Simulation summary

At the HSE06+SOC level, hole carriers in Ba4Se3S (#166) shows a maximum power factor divided by relaxation time at 300 K of 11 ×10¹⁰ W/(m K² s), a maximum power factor divided by relaxation time at 600 K of 24 ×10¹⁰ W/(m K² s) and a maximum power factor divided by relaxation time at 900 K of 37 ×10¹⁰ W/(m K² s).

At the r2SCAN+SOC level, negative charge carriers (e⁻) in Y2CuInS4 (#63) (remark: The undoped crystal's own electrons and holes change the coefficient by 10 μV/K or more up to 10¹⁸ per cm³ at 900 K, and the second set's often at heavier doping and lower temperature too. Those values hang on the gap, and on giving electrons and holes the same relaxation time. r2SCAN usually makes a gap too narrow. HSE06 gives these bands a gap of 1.35 eV) shows a maximum power factor divided by relaxation time at 300 K of 7.8 ×10¹⁰ W/(m K² s), a maximum power factor divided by relaxation time at 600 K of 18 ×10¹⁰ W/(m K² s) and a maximum power factor divided by relaxation time at 900 K of 28 ×10¹⁰ W/(m K² s).